DFT results

r²SCAN run on amorphous InGaZnO4 of low density (5.53 g/cm³), O atom (bonded to 1 In and 2 Ga; 3.08 Å from the defect) at interstitial H (charge +1; as a hydroxyl; nearest metals In at 2.6 Å, In at 2.6 Å, In at 2.7 Å, Ga at 2.8 Å and Ga at 2.8 Å) (remark: not checked against measurements; a learned potential made the glass; includes a lasting rearrangement of the glass; without the cell's charged background, about 0.2 eV higher per unit of positive charge; with the core hole its sign may differ) finished: initial-state O 1s core-level binding energy shift relative to the O average in the defect-free film = 0.56 eV, initial-state oxygen 1s core-electron binding energy minus that of the same atom without the defect = -0.07 eV